RPBE//rev-vdW-DF2 run on acac adsorbed on Al-terminated RuAl(100) precovered with 7.4 Al per nm², 1.61 nm² cell, acac: acetylacetonate (remark: the same calculation in rev-vdW-DF2 missed its lab check on clean surfaces; the clean surface's cell may differ in width) finished: shift in adsorption energy vs. the clean surface (positive if weaker) = -0.07 eV
PBEsol on r²SCAN+rVV10 geometries run on a free-standing (011) film of 8 cation layers cut from polar orthorhombic (Pca21) HfO2, polar axis c, with 2 × (O replaced by 2 F) on each face per 37 Å² cell (remark: not checked against measurements; includes the effect of the field from its faces' net charge; the bare film is only metastable) finished: surface reaction energy for HF on the bare film, per O swapped for 2 F with H2O eliminated (negative if downhill) = -2.242 eV
r²SCAN+rVV10 run on B monomer on Pt(100) finished: nearest-neighbour distance to Pt at the preferred adsorption site = 2.06 Å, adatom z coordinate at its ground-state site, with the clean surface's topmost atom at z = 0 = 0.44 Å, q_Bader at the most stable adsorption site = 0.58 e, adatom local spin magnetic moment, magnitude, by Hirshfeld analysis at the energetically most favorable site = 0.00 μB
harmonic transition-state theory on rev-vdW-DF2 run on the reaction CHCHCHCHCCHCH* → CHCHCCHCH* + C2H2* on Rh(100) (remark: this method missed its lab check on barriers) finished: log10(k1/s⁻¹), forward step, T = 200 °C = 4.9, log10(k1/s⁻¹), forward step, T = 300 °C = 6.5, log10(k1/s⁻¹), forward step, T = 400 °C = 7.5, common logarithm of the rate constant of the back reaction in s⁻¹ per site, at 300 °C and unit coverages = 1.5